First-principles data

We ran PBEsol+DMFT on IrCo$_6$Ni$_5$ (Cmmm) (uniaxial [001] strain of +3%) and found that its maximum long-time d-shell magnetic moment in the paramagnetic phase is 1.143 μB, its largest instantaneous d-shell magnetic moment is 1.723 μB and its m*/m$_{band}$ is 2.741.

We ran PBEsol+DMFT on TiPtTe$_4$ (P2/m) and found that its maximum long-time d-shell magnetic moment in the paramagnetic phase is 0.287 μB, its largest instantaneous d-shell magnetic moment is 1.550 μB and its m*/m$_{band}$ is 1.213.

We ran PBEsol+DMFT on Ca2Co2N3 (C2/m) (at 20 GPa) and found that its maximum long-time d-shell magnetic moment in the paramagnetic phase is 0.342 μB, its largest instantaneous d-shell magnetic moment is 1.599 μB and its m*/m$_{band}$ is 1.429.

We ran PBEsol+DMFT on L12 PtNi3 (Pm-3m) (+3.6% shear strain between [110] and [001]) and found that its maximum long-time d-shell magnetic moment in the paramagnetic phase is 0.329 μB, its largest instantaneous d-shell magnetic moment is 1.057 μB and its m*/m$_{band}$ is 2.014.

We ran PBEsol+DMFT on CoNi$_3$ (I4/mmm) and found that its maximum long-time d-shell magnetic moment in the paramagnetic phase is 1.376 μB, its largest instantaneous d-shell magnetic moment is 1.784 μB and its m*/m$_{band}$ is 2.895.

We ran PBEsol+DMFT on In2Ga2ZnCuO8 (Pm) (-1% uniaxial strain along [010]) and found that its maximum long-time d-shell magnetic moment in the paramagnetic phase is 0.928 μB and its largest instantaneous d-shell magnetic moment is 0.967 μB.

We ran PBEsol+DMFT on Ti$_2$Al$_2$C$_3$ (C2/m) (at the lattice parameters of Hf$_2$Al$_2$C$_3$) and found that its maximum long-time d-shell magnetic moment in the paramagnetic phase is 0.102 μB, its largest instantaneous d-shell magnetic moment is 1.513 μB and its m*/m$_{band}$ is 1.105.

We ran PBEsol+DMFT on Cu$_4$P$_6$N$_{12}$O (I-43m) and found that its maximum long-time d-shell magnetic moment in the paramagnetic phase is 0.926 μB and its largest instantaneous d-shell magnetic moment is 0.970 μB.

We ran PBEsol+DMFT on HfTa$_4$MoSi$_4$ (P4/m) and found that its maximum long-time d-shell magnetic moment in the paramagnetic phase is 0.254 μB, its largest instantaneous d-shell magnetic moment is 1.768 μB and its m*/m$_{band}$ is 1.072.

When CrPt$_2$Al (P4/mmm) (at the lattice parameters of CrPt$_2$Ga) is calculated with PBEsol+DMFT, the maximum long-time d-shell magnetic moment in the paramagnetic phase is 3.986 μB and the largest instantaneous d-shell magnetic moment is 4.126 μB.

We ran PBEsol+DMFT on TlInMnSnI$_6$ (R3) and found that its maximum long-time d-shell magnetic moment in the paramagnetic phase is 4.859 μB and its largest instantaneous d-shell magnetic moment is 4.874 μB.

When BaIrRhO$_6$ (P312) (P = 4 GPa) is calculated with PBEsol+DMFT, the maximum long-time d-shell magnetic moment in the paramagnetic phase is 0.000 μB, the largest instantaneous d-shell magnetic moment is 1.280 μB and the m*/m$_{band}$ is 1.014.

When Mn$_2$CuGa (F-43m) is calculated with PBEsol+DMFT, the maximum long-time d-shell magnetic moment in the paramagnetic phase is 2.849 μB and the largest instantaneous d-shell magnetic moment is 3.185 μB.

We ran PBEsol+DMFT on FeCoSi (P6$_3$/mmc) and found that its maximum long-time d-shell magnetic moment in the paramagnetic phase is 1.558 μB, its largest instantaneous d-shell magnetic moment is 2.176 μB and its m*/m$_{band}$ is 3.083.

When MgCoIr$_2$B (P4/mmm) is calculated with PBEsol+DMFT, the maximum long-time d-shell magnetic moment in the paramagnetic phase is 0.842 μB, the largest instantaneous d-shell magnetic moment is 1.566 μB and the m*/m$_{band}$ is 1.933.

When Mg$_2$NiGa$_3$ (R-3m) is calculated with PBEsol+DMFT, the maximum long-time d-shell magnetic moment in the paramagnetic phase is 0.053 μB, the largest instantaneous d-shell magnetic moment is 0.940 μB and the m*/m$_{band}$ is 1.085.

When CV$_2$ (P-3m1) is calculated with PBEsol+DMFT, the maximum long-time d-shell magnetic moment in the paramagnetic phase is 0.099 μB, the largest instantaneous d-shell magnetic moment is 1.770 μB and the m*/m$_{band}$ is 1.209.

We ran PBEsol+DMFT on Fe$_2$Si (P-3m1) (+1% (0001) biaxial strain, out-of-plane dimension fixed) and found that its maximum long-time d-shell magnetic moment in the paramagnetic phase is 2.321 μB and its largest instantaneous d-shell magnetic moment is 2.587 μB.

We ran PBEsol+DMFT on monoclinic NiWO$_4$ (P = 6 GPa) and found that its maximum long-time d-shell magnetic moment in the paramagnetic phase is 1.815 μB and its largest instantaneous d-shell magnetic moment is 1.871 μB.

We ran PBEsol+DMFT on Pd3Al (P63/mmc) and found that its maximum long-time d-shell magnetic moment in the paramagnetic phase is 0.020 μB, its largest instantaneous d-shell magnetic moment is 0.679 μB and its m*/m$_{band}$ is 1.033.

We ran PBEsol+DMFT on Sc3Mn2IrSnGe2 (Amm2) (+3% uniaxial strain along [010]) and found that its maximum long-time d-shell magnetic moment in the paramagnetic phase is 3.012 μB and its largest instantaneous d-shell magnetic moment is 3.281 μB.

When MnNbZn4 (F-43m) is calculated with PBEsol+DMFT, the maximum long-time d-shell magnetic moment in the paramagnetic phase is 1.996 μB, the largest instantaneous d-shell magnetic moment is 2.821 μB and the m*/m$_{band}$ is 2.890.

We ran PBEsol+DMFT on Mn$_2$MoS$_2$Se$_4$ (P3m1) and found that its maximum long-time d-shell magnetic moment in the paramagnetic phase is 2.750 μB and its largest instantaneous d-shell magnetic moment is 3.113 μB.

We ran PBEsol+DMFT on Cr5NiTe8 (P2/m) and found that its maximum long-time d-shell magnetic moment in the paramagnetic phase is 3.444 μB and its largest instantaneous d-shell magnetic moment is 3.667 μB.